Compound & Space group & Theory & Result \\
\hline
La5RuIn2 & Pbam & DFT (r2SCAN) & reflectivity at 450 nm 52 %; reflectivity at 550 nm 55 %; reflectivity at 633 nm 54 %; reflectivity at 650 nm 54 % \\
Bi2MnTiO6 & Pm & r2SCAN+U & modulus of the titanium nuclear quadrupole coupling e²Qq/h 4.63 MHz; highest Ti NQR frequency 0.908 MHz \\
Ca3RuN3 & Cmcm & DFT (r2SCAN) & shear elastic modulus 57.2 GPa; E-modulus 143 GPa; ν 0.25; D$_{calc}$ 4.00 g/cm3; bulk modulus 94.9 GPa; universal elastic anisotropy index 0.21 \\
La3Ir4Zn7 & C2/m & DFT (r2SCAN) & L* (CIELAB colour) 80; colour parameter a* 0.00; b* (CIELAB color) 2; CIELAB chroma 2 \\